| formula | case | functional | remark | polarisation switching barrier [meV per 4-atom cell] |
|---|---|---|---|---|
| SnS-type monolayer of SnGeSe₂ (Ge and Se above, Sn and Se below) | whole-cell coherent switching, frozen lattice | r²SCAN+rVV10 | not checked against measurements | 288.33 |